Calculated properties

formula  space group  case  functional  remark  strain normal to the (0001) plane [%]
CuPt-ordered InAlP2  R3m  -3.6% biaxial strain in the (0001) plane  PBEsol  -  2.222
WC-type NbN  -  under biaxial strain of -3% in the (0001) plane  r²SCAN  -  1.130
HfZr4N5  R-3m  +1% biaxial strain in the (0001) plane  PBE  -  -0.863
In3Ga2Sb5  R3m  under biaxial strain of -2% in the (0001) plane  PBEsol  -  1.194
C  R-3m  under biaxial strain of -0.8% in the (0001) plane  rev-vdW-DF2  -  -0.207
GaAlNAs  P3m1  -2% biaxial strain in the (0001) plane  PBE  -  1.113
In4Ga3As7  R3m  under biaxial strain of -2% in the (0001) plane  PBEsol  -  1.125
WMoTe4  P-3m1  +1.5% biaxial strain in the (0001) plane  rev-vdW-DF2  -  -0.856
YLiSi  P-62m  under biaxial strain of -1.2% in the (0001) plane  PBEsol  -  0.770
Fe3GaBi  R-3m  under biaxial strain of -1.6% in the (0001) plane  PBE  -  0.936
Ge7Si3  R3m  -3% biaxial strain in the (0001) plane  PBEsol  -  1.316
NiBrI  R3m  under biaxial strain of -1.5% in the (0001) plane  PBE+D3(BJ)  -  0.979
ScInO3  R32  under biaxial strain of -3% in the (0001) plane  PBE  -  2.981
SnGeSi12  R3m  under biaxial strain of +0.75% in the (0001) plane  PBEsol  -  -0.355
Sc2RuBiO6  R3  under biaxial strain of -1.5% in the (0001) plane  PBE  -  2.052
Mo2N  R-3m  under biaxial strain of -0.75% in the (0001) plane  PBE  -  0.640
ScIn2GaN4  P3m1  under biaxial strain of +2.4% in the (0001) plane  PBE  -  -1.884
Zn3TlPAs2  P-6m2  under biaxial strain of +1% in the (0001) plane  r²SCAN  -  -1.020
Sn3S5Se  P3m1  -1.5% biaxial strain in the (0001) plane  PBE+D3(BJ)  -  1.294
CdCl2  R-3m  under biaxial strain of +1.5% in the (0001) plane  PBE+D3(BJ)  -  -1.541
InAlPAs  R3m  under biaxial strain of -0.5% in the (0001) plane  PBEsol  -  0.291
HfWN2  P-6  under biaxial strain of -2.25% in the (0001) plane  PBE  -  1.194
BaMg2Bi2  P-3m1  under biaxial strain of +1.5% in the (0001) plane  PBE  -  -0.966
θ-TaN  P-6m2  -3% biaxial strain in the (0001) plane  PBEsol  -  1.235
Na3SbSeS3  R3m  under biaxial strain of -2.25% in the (0001) plane  r²SCAN  doubtful  1.917
ZrTiS4  P-3m1  +1.2% biaxial strain in the (0001) plane  PBE+D3(BJ)  -  -0.451
BaMnO3  R3m  under biaxial strain of +4.5% in the (0001) plane  r²SCAN  -  -1.480
WMoSeTe3  P3m1  under biaxial strain of -1.6% in the (0001) plane  rev-vdW-DF2  -  0.779
Na2PdC2  P-3m1  under biaxial strain of -1% in the (0001) plane  PBEsol  -  0.092
Ni3In2PBr  R3m  under biaxial strain of -1% in the (0001) plane  PBEsol  -  0.749
Mo3ReS7Se  P3m1  under biaxial strain of +1% in the (0001) plane  PBE+D3(BJ)  -  -0.392
CuSb2GaTe5  P3m1  +3.6% biaxial strain in the (0001) plane  PBE+D3(BJ)  -  -4.072